Q: What does LDA give for a bilayer of H-MoSeTe (Te-Mo-Se from the bottom) on H-MoSeTe (Se-Mo-Te from the bottom) in AbA AcA stacking (stacking order: bottom → top, anions: uppercase) (remark: not checked against measurements)?
A: The total energy referenced to the AbA BaB-stacked structure is 94.43 meV per unit cell and the interlayer spacing d (between the facing atomic planes) is 4.165 Å.